Formula & Space group & System & Functional & Remark & Result \\
\hline
BaCa2MgSe4 & Cmcm & - & PBEsol & - & polycrystalline shear modulus in the Voigt-Reuss-Hill approximation 18.41 GPa; Hill-averaged Young's modulus 48.54 GPa; Poisson's ratio (Voigt–Reuss–Hill average) 0.318 \\
NaClF2 & R-3m & (10-10) facet, 8.6 Å thin film & PBEsol & - & IP 6.64 eV \\
KTl2TaSe4 & I-42m & Cd substituting for Tl, 12.5% Cd & HSE06 & doubtful & theoretical maximum gap around the Fermi energy 1.279 eV; total magnetic moment per cell 1 μ_B; maximum site-projected spin moment 0.217 μ_B \\
Ca2Au3Ga4Al & C222 & - & PBEsol & - & density of electronic states g(E) within roughly 0.4 eV on either side of the Fermi level 0.403 states/eV per atom \\
InAlPAs & P-4m2 & neutral Al antisite on the As site (Al_As), 32-atom supercell, elemental reference states & MS-B86bl & - & energy of formation 2.96 eV \\
SnHgS2 & P-3m1 & Pb at the Sn position (Pb_Sn), substitution level 1/9 & HSE06 & doubtful: it includes the strain energy of another functional's geometry & substitutional energy 1.47 eV \\
Pb3SnSe4 & I4/mmm & - & LDA & doubtful: it includes the strain energy of another functional's geometry & formation enthalpy -0.50 eV/atom \\
Fe2ZnAl & I-4m2 & (100) surface, 5.4 Å film & PBEsol & - & WF 4.57 eV \\